DFT results

[optB88-vdW//rev-vdW-DF2] splitting of surface-bound Ru(CH₂C(CH)CH₂)(CO)₃ into surface-bound Ru(CO)₃ and CH₂C(CH)CH₂ on ruthenium(10-11) (remark: the same calculation in rev-vdW-DF2 missed its lab check; only an estimate, as no saddle converged): energy barrier for the surface reaction from the adsorbed initial state = 0.47 eV
[optB88-vdW//rev-vdW-DF2] cyclo[CH₂CHCHCHCHCH]* decomposition to C₆H₆* and adsorbed atomic hydrogen on the (111) surface of molybdenum (remark: the same calculation in rev-vdW-DF2 missed its lab check): energy barrier for the surface reaction from the adsorbed initial state = 0.31 eV
[rev-vdW-DF2] surface reaction COOH_ads → CO₂_ads + H_ads on single-crystal Rh(111) (remark: this method missed its lab check): energy barrier for the surface reaction from the adsorbed initial state = 0.96 eV
[RPBE//rev-vdW-DF2] CH₂N(CH₂)NH₂* → CH₂NCH₂* + NH₂* on Ir(111): energy barrier for the surface reaction from the adsorbed initial state = 1.13 eV